WZr$_{3}$O$_{8}$ (space group P1); PET-OMat-S (machine-learned potential); arithmetic mean of the Voigt and Reuss shear moduli 88.94 GPa; polycrystalline Young's modulus (Hill) 232.0 GPa; max. Γ phonon freq. (computed cell) 706.1 cm-1; Poisson's ratio from the Hill-averaged bulk and shear moduli 0.304; longitudinal wave velocity of the polycrystalline aggregate 6.832 km/s; aggregate shear-wave velocity V$_{S}$ 3.623 km/s